Simulation summary

Crystal; Space group; Method; Result
tetragonal BaYCu₂O₅; P4/mmm; r2SCAN; "orbital-resolved DOS at EF for Ba 5d (eV⁻¹ per Ba atom) 0.002; orbital-resolved DOS at EF for Y 4d (eV⁻¹ per Y atom) 0.002; orbital-resolved DOS at EF for Cu 3d (eV⁻¹ per Cu atom) 0.078; orbital-resolved DOS at EF for O 2p (eV⁻¹ per O atom) 0.036"
orthorhombic FePd₁₄Pt; Amm2; r2SCAN; "orbital-resolved DOS at EF for Fe 3d (eV⁻¹ per Fe atom) 0.42; orbital-resolved DOS at EF for Pd 4d (eV⁻¹ per Pd atom) 1.03; orbital-resolved DOS at EF for Pt 5d (eV⁻¹ per Pt atom) 0.96"
ScZnSn; P63/mmc; r2SCAN; "orbital-resolved DOS at EF for Sc 3d (eV⁻¹ per Sc atom) 0.89; orbital-resolved DOS at EF for Zn 3d (eV⁻¹ per Zn atom) 0.008; orbital-resolved DOS at EF for Sn 5s (eV⁻¹ per Sn atom) 0.024; orbital-resolved DOS at EF for Sn 5p (eV⁻¹ per Sn atom) 0.12"
tetragonal CuAl; P4/nmm; r2SCAN; "orbital-resolved DOS at EF for Cu 3d (eV⁻¹ per Cu atom) 0.074; orbital-resolved DOS at EF for Al 3p (eV⁻¹ per Al atom) 0.20"
tetragonal Sr₂CoScPO₃; P4/nmm; r2SCAN; "orbital-resolved DOS at EF for Sr 4d (eV⁻¹ per Sr atom) 0.054; orbital-resolved DOS at EF for Co 3d (eV⁻¹ per Co atom) 0.42; orbital-resolved DOS at EF for Sc 3d (eV⁻¹ per Sc atom) 0.009; orbital-resolved DOS at EF for P 3p (eV⁻¹ per P atom) 0.25; orbital-resolved DOS at EF for O 2p (eV⁻¹ per O atom) 0.004"
tetragonal WRuIr₆; P4/mmm; r2SCAN; "orbital-resolved DOS at EF for W 5d (eV⁻¹ per W atom) 0.77; orbital-resolved DOS at EF for Ru 4d (eV⁻¹ per Ru atom) 1.80; orbital-resolved DOS at EF for Ir 5d (eV⁻¹ per Ir atom) 0.61"
Sr2Pd5Zn5; Pmmm; r2SCAN; "orbital-resolved DOS at EF for Sr 4d (eV⁻¹ per Sr atom) 0.43; orbital-resolved DOS at EF for Pd 4d (eV⁻¹ per Pd atom) 0.14; orbital-resolved DOS at EF for Zn 3d (eV⁻¹ per Zn atom) 0.008"
monoclinic Y₃Co₂Sn₄; C2/m; r2SCAN; "orbital-resolved DOS at EF for Y 4d (eV⁻¹ per Y atom) 0.52; orbital-resolved DOS at EF for Co 3d (eV⁻¹ per Co atom) 0.79; orbital-resolved DOS at EF for Sn 5s (eV⁻¹ per Sn atom) 0.016; orbital-resolved DOS at EF for Sn 5p (eV⁻¹ per Sn atom) 0.19"